First-principles data

Compound & Space group & Theory & Lowest optical phonon frequency at Γ (imaginary shown as negative) [cm⁻¹] \\
\hline
Ti2SiGe & C2/m & PET-OMAD-S (machine-learned potential) & 76.17 \\
Hg2ZnSeTe2 & Imm2 & GGA-PBEsol & 18.44 \\
ordered Hg0.4Zn0.6S0.8Se0.2 & No. 44 & Stillinger-Weber (force field) & 36.54 \\
InGa3As2Sb2 & P3m1 & PET-MAD-S 1.6 (machine-learned potential) & 33.96 \\